Calculated properties

compound & space group & case & theory & remark & specific surface energy [J m-2] \\
\hline
ordered W0.75Mo0.25 & Cmmm & (010) surface plane, film thickness 6.7 Å & r2SCAN & doubtful: it includes the strain energy of another functional's geometry & 3.45 \\
A-type lanthanum oxide & - & (0001) surface plane, film thickness 6.2 Å & MACE-MPA-0 (machine-learned potential) & - & 0.64 \\
cristobalite-like germanium diselenide & I-42d & (110) surface plane, film thickness 14.3 Å & PBE & doubtful: it includes the strain energy of another functional's geometry & 0.41 \\
HfNbCN & P4/mmm & (110) surface plane, film thickness 6.7 Å & PBE & - & 1.48 \\